Computed values

[r2SCAN+rVV10] phenol adsorbed on bare Cu(111), coverage 1.14 per nm², intact: shortest adsorbate–surface C–Cu distance = 2.54 Å, largest C-O bond length change, adsorbed minus free molecule = -0.013 Å, largest change in C-C bond length on adsorption = 0.010 Å